Calculated properties

Compound, Symmetry, Case, Method, Result
tetragonal Co₂Nb₅, No. 139, -, PBEsol, C33 297.1 GPa; C44 23.99 GPa; ν_VRH 0.409; longitudinal sound speed in the polycrystalline material 5.251 km s⁻¹; transverse wave speed cT in a polycrystalline solid 2.060 km s⁻¹; θD^el 279.2 K
Rh5Co, P4/mmm, -, PBEsol, C33 422.5 GPa; C44 203.3 GPa; max. atomic spin moment ms 1.597 μ_B; ν_VRH 0.254; longitudinal sound speed in the polycrystalline material 6.374 km s⁻¹; transverse wave speed cT in a polycrystalline solid 3.662 km s⁻¹
tetragonal Br₅Cs₂Sc, No. 123, -, PBEsol, C33 44.86 GPa; C44 4.85 GPa; ν_VRH 0.266; longitudinal sound speed in the polycrystalline material 2.260 km s⁻¹; transverse wave speed cT in a polycrystalline solid 1.275 km s⁻¹; θD^el 124.6 K
tetragonal SScY, No. 129, -, r2SCAN, C33 149.9 GPa; C44 63.61 GPa; ν_VRH 0.214; longitudinal sound speed in the polycrystalline material 5.887 km s⁻¹; transverse wave speed cT in a polycrystalline solid 3.552 km s⁻¹; θD^el 430.2 K
Y4PdAu2Zn, R-3m, -, PBEsol, C33 142.9 GPa; C44 32.56 GPa; ν_VRH 0.331; longitudinal sound speed in the polycrystalline material 3.938 km s⁻¹; transverse wave speed cT in a polycrystalline solid 1.979 km s⁻¹; θD^el 236.3 K
rhombohedral MgTe (magnesium telluride), No. 160, -, PBEsol, C33 56.64 GPa; C44 9.90 GPa; ν_VRH 0.358; longitudinal sound speed in the polycrystalline material 3.683 km s⁻¹; transverse wave speed cT in a polycrystalline solid 1.730 km s⁻¹; θD^el 180.1 K
Hf4Si2CO, P-3m1, -, r2SCAN, C33 258.4 GPa; C44 118.3 GPa; ν_VRH 0.294; longitudinal sound speed in the polycrystalline material 5.045 km s⁻¹; transverse wave speed cT in a polycrystalline solid 2.723 km s⁻¹; θD^el 366.9 K
Ta4InSnC2, P-6m2, -, HSE06, C33 308.6 GPa; C44 112.7 GPa; ν_VRH 0.273; longitudinal sound speed in the polycrystalline material 4.987 km s⁻¹; transverse wave speed cT in a polycrystalline solid 2.787 km s⁻¹; θD^el 370.3 K
Sr2TeCl2, R-3m, on the lattice of Sr2TeBr2, r2SCAN+D3(BJ), C33 0.99 GPa; C44 1.69 GPa; ν_VRH 0.143
rhombohedral InMg₂O₆Sb, No. 146, -, r2SCAN, C33 272.7 GPa; C44 87.55 GPa; ν_VRH 0.276; longitudinal sound speed in the polycrystalline material 7.132 km s⁻¹; transverse wave speed cT in a polycrystalline solid 3.966 km s⁻¹; θD^el 587.9 K
hexagonal As₂CoW, No. 194, -, HSE06, C33 334.0 GPa; C44 163.5 GPa; ν_VRH 0.260; longitudinal sound speed in the polycrystalline material 5.628 km s⁻¹; transverse wave speed cT in a polycrystalline solid 3.206 km s⁻¹; θD^el 434.2 K
rhombohedral CsLaSeTe, No. 160, -, PBEsol, C33 51.73 GPa; C44 18.62 GPa; ν_VRH 0.269; longitudinal sound speed in the polycrystalline material 3.178 km s⁻¹; transverse wave speed cT in a polycrystalline solid 1.786 km s⁻¹; θD^el 175.8 K
LaZrSbO6, P312, -, r2SCAN, C33 149.1 GPa; C44 57.72 GPa; ν_VRH 0.321; longitudinal sound speed in the polycrystalline material 6.100 km s⁻¹; transverse wave speed cT in a polycrystalline solid 3.130 km s⁻¹; θD^el 427.8 K
hexagonal CInY₂, No. 194, -, HSE06, C33 161.5 GPa; C44 37.50 GPa; ν_VRH 0.225; longitudinal sound speed in the polycrystalline material 5.011 km s⁻¹; transverse wave speed cT in a polycrystalline solid 2.985 km s⁻¹; θD^el 345.9 K
tetragonal CuO₂Rb₅Te, No. 123, at the lattice parameters of Cs₅CuO₂Te, r2SCAN, C33 20.51 GPa; C44 5.90 GPa; ν_VRH 0.233; longitudinal sound speed in the polycrystalline material 2.480 km s⁻¹; transverse wave speed cT in a polycrystalline solid 1.464 km s⁻¹; θD^el 143.6 K
tetragonal GePbPd₅, No. 123, -, PBEsol, C33 234.1 GPa; C44 65.45 GPa; ν_VRH 0.338; longitudinal sound speed in the polycrystalline material 4.514 km s⁻¹; transverse wave speed cT in a polycrystalline solid 2.234 km s⁻¹; θD^el 294.9 K
rhombohedral BaIn₂O₆Sn, No. 148, -, PBEsol, C33 124.5 GPa; C44 23.69 GPa; ν_VRH 0.297; longitudinal sound speed in the polycrystalline material 5.022 km s⁻¹; transverse wave speed cT in a polycrystalline solid 2.700 km s⁻¹; θD^el 351.4 K
rhombohedral RbBrF₆ (rubidium hexafluorobromate), No. 166, -, PBEsol, C33 25.39 GPa; C44 2.56 GPa; ν_VRH 0.349; longitudinal sound speed in the polycrystalline material 2.379 km s⁻¹; transverse wave speed cT in a polycrystalline solid 1.146 km s⁻¹; θD^el 148.3 K
Co2PtAl3, P4/mmm, -, r2SCAN, C33 265.0 GPa; C44 120.2 GPa; ν_VRH 0.272; longitudinal sound speed in the polycrystalline material 6.249 km s⁻¹; transverse wave speed cT in a polycrystalline solid 3.495 km s⁻¹; θD^el 501.8 K
tetragonal CoNi₂W, No. 139, -, PBEsol, C33 414.5 GPa; C44 164.8 GPa; ν_VRH 0.310; longitudinal sound speed in the polycrystalline material 5.868 km s⁻¹; transverse wave speed cT in a polycrystalline solid 3.078 km s⁻¹; θD^el 455.5 K
tetragonal Al₅Co₂Ta, No. 139, -, r2SCAN, C33 268.4 GPa; C44 124.3 GPa; ν_VRH 0.208; longitudinal sound speed in the polycrystalline material 6.900 km s⁻¹; transverse wave speed cT in a polycrystalline solid 4.191 km s⁻¹; θD^el 579.1 K
rhombohedral Cl₆MgTi, No. 148, -, r2SCAN, C33 70.88 GPa; C44 26.95 GPa; ν_VRH 0.184; longitudinal sound speed in the polycrystalline material 4.732 km s⁻¹; transverse wave speed cT in a polycrystalline solid 2.946 km s⁻¹; θD^el 341.6 K
MnCo2Ni, I-4m2, -, PBEsol, C33 384.6 GPa; C44 176.8 GPa; ν_VRH 0.269; longitudinal sound speed in the polycrystalline material 6.716 km s⁻¹; transverse wave speed cT in a polycrystalline solid 3.775 km s⁻¹; θD^el 574.5 K
CsClF, I4/mmm, -, PBEsol+D3, C33 56.71 GPa; C44 4.59 GPa; ν_VRH 0.331; longitudinal sound speed in the polycrystalline material 2.913 km s⁻¹; transverse wave speed cT in a polycrystalline solid 1.464 km s⁻¹; θD^el 161.8 K
tetragonal CsNa₂Se₄Ta, No. 121, at the lattice parameters of CsNa₂VSe₄, r2SCAN, C33 29.91 GPa; C44 4.47 GPa; ν_VRH 0.369; longitudinal sound speed in the polycrystalline material 2.767 km s⁻¹; transverse wave speed cT in a polycrystalline solid 1.262 km s⁻¹; θD^el 133.5 K
tetragonal CMgSc₂Sn, No. 123, -, BLYP, C33 159.4 GPa; C44 70.46 GPa; ν_VRH 0.179; longitudinal sound speed in the polycrystalline material 6.466 km s⁻¹; transverse wave speed cT in a polycrystalline solid 4.042 km s⁻¹; θD^el 497.3 K
tetragonal CaSSeY, No. 99, -, PBEsol, C33 187.8 GPa; C44 32.82 GPa; ν_VRH 0.241; longitudinal sound speed in the polycrystalline material 5.577 km s⁻¹; transverse wave speed cT in a polycrystalline solid 3.260 km s⁻¹; θD^el 381.8 K
rhombohedral As₂SeTe₂, No. 166, -, rVV10, C33 41.10 GPa; C44 19.52 GPa; ν_VRH 0.248
tetragonal Ir₉TaV₂, No. 123, -, PBEsol, C33 587.7 GPa; C44 282.2 GPa; ν_VRH 0.231; longitudinal sound speed in the polycrystalline material 5.781 km s⁻¹; transverse wave speed cT in a polycrystalline solid 3.421 km s⁻¹; θD^el 468.2 K
hexagonal NaNbS₂, No. 187, -, vdW-DF-C09, C33 159.6 GPa; C44 36.02 GPa; ν_VRH 0.257; longitudinal sound speed in the polycrystalline material 5.970 km s⁻¹; transverse wave speed cT in a polycrystalline solid 3.413 km s⁻¹; θD^el 433.4 K
rhombohedral AlF₆Ir, No. 148, -, r2SCAN, C33 119.3 GPa; C44 79.76 GPa; ν_VRH 0.187; longitudinal sound speed in the polycrystalline material 4.304 km s⁻¹; transverse wave speed cT in a polycrystalline solid 2.671 km s⁻¹; θD^el 390.8 K
trigonal Hf₂Se₆Sn, No. 162, -, r2SCAN+D3(BJ), C33 31.62 GPa; C44 8.50 GPa; ν_VRH 0.246